r2SCAN0 gives tetragonal AlNbO4 in I4_1md a calculated widest gap near the Fermi level of 4.882 eV and a calculated gap between filled and empty levels of 4.882 eV. PET-OMAD-S (machine-learned potential) predicts that monoclinic Ag2HgSe3SiTe in Cm has a shear modulus (Hill average) of 14.34 GPa, a Young's modulus (Hill average) of 38.97 GPa, a Poisson's ratio (Hill average) of 0.359, a longitudinal speed of sound in a polycrystal of 3.197 km/s, a transverse speed of sound in a polycrystal of 1.500 km/s and an elastic Debye temperature of 168.9 K. r2SCAN meta-GGA predicts that barite-type ClO4Tl has a formation energy of -0.33 eV/atom. Measurements on it find a formation enthalpy of -138 kJ/mol (orthorhombic, 298 K). MACE-MPA-0 (machine-learned potential) predicts that orthorhombic Pt5Zn3 in Cmmm has a bulk modulus of 187 GPa. OFR2 gives monoclinic BrCl3Nb in C2/m an electron effective mass of 2.73 m_e. r2SCAN meta-GGA gives tetragonal Al2RhRu2Ti in P4mm a density of states within about 0.4 eV of the Fermi level of 0.364 states/eV per atom. r2SCAN+rVV10 gives a neutral lithium monovacancy in cubic Li3Nb4O12Sr in Im-3 (40-atom supercell) a density of states within about 0.4 eV of the Fermi level of 0.116 states/eV per atom. r2SCAN meta-GGA gives an antimony atom occupying a phosphorus lattice site in orthorhombic As2Ga4NP in Pmm2 (substitution level 1/4) a lattice constant a of 3.802 Å, a lattice constant b of 7.658 Å, a lattice constant c of 5.299 Å, a mean distance from the doped site to its 4 nearest neighbours of 2.598 Å and a change in volume per atom of 2.344 %. r2SCAN+D3(BJ) predicts that a sheet of Ge3AsP2 in C2/m (2 layers) has an electron affinity of 3.98 eV. r2SCAN meta-GGA predicts that a nitrogen atom occupying a phosphorus lattice site in orthorhombic CsH2O2P in Pnma (substitution level 1/8) has a calculated widest gap near the Fermi level of 4.426 eV and a calculated gap between filled and empty levels of 4.426 eV. DFT (PBEsol) gives As substituting for N (site 3 of 4) in InAl2N2P in Cm (1 in 12) a substitution energy of 1.64 eV. DFT-LDA predicts that trigonal AlGa7S2Se6 in P3m1 has a calculated widest gap near the Fermi level of 0.909 eV and a calculated gap between filled and empty levels of 0.909 eV. PET-MAD-S 1.6+D3(BJ) (machine-learned potential) gives a 2D slab of trigonal Pd3S8V2 in P-3m1 (1 monolayer) a cleavage energy of 0.57 J/m2. r2SCAN meta-GGA predicts that a (110) slab of monoclinic Br2Cs2I4Nb in C2/m (20.4 Å thick layer) has a mean distance to the nearest neighbour of 2.942 Å, a distance between the film's outermost nuclei of 18.82 Å and a shortest distance between two atoms of 2.531 Å. HSEsol predicts that orthorhombic SSr4Te3 in Cmmm has a calculated band gap of 2.31 eV. r2SCAN meta-GGA predicts that a cadmium atom occupying a thallium lattice site in orthorhombic Li2Tl in Cmcm (substitution level 1/12) has a substitution energy of 0.18 eV. BLYP gives tetragonal Mg2STe in I-42d a calculated band gap of 2.34 eV. DFT (PBEsol) predicts that the (0001) surface of WCuAl in P3112 (6.4 Å film) has a surface energy of 1.84 J/m2. r2SCAN meta-GGA predicts that tetragonal Ba2FeO6Sr in I4/m (remark: doubtful: the cell is unstable against strain in DFT) has an elastic constant C44 of 28.36 GPa, a Poisson's ratio (Hill average) of 0.327, a longitudinal speed of sound in a polycrystal of 5.453 km/s, a transverse speed of sound in a polycrystal of 2.762 km/s and an elastic Debye temperature of 374.7 K. HSE06 hybrid DFT gives tetragonal Mg4O5V in I4/m (remark: not the ground state) a formation energy of -2.73 eV/atom. GFN1-xTB (tight binding) predicts that a neutral selenium monovacancy (next to 2 Mo and 1 Ti) in orthorhombic Mo2Se8TiW in Pmm2 (24-atom supercell) (remark: doubtful: the cell isn't fully relaxed) has a density of states within about 0.4 eV of the Fermi level of 0.524 states/eV per atom. DFT (PBEsol) predicts that neutral nitrogen in an interstitial position in tetragonal NiRu2W in P4/mmm (32-site supercell, all Δμ = 0 relative to the elemental phases) has a formation energy of 0.68 eV. r2SCAN meta-GGA predicts that an iridium atom occupying a cobalt lattice site in orthorhombic CoGe2Ni3Si2 in Amm2 (substitution level 1/4) has a substitution energy of -0.35 eV. DFT (PBEsol) predicts that a (10-10) slab of trigonal CaMg2S3 in P-3m1 (9.8 Å thick layer) has a surface energy of 1.37 J/m2.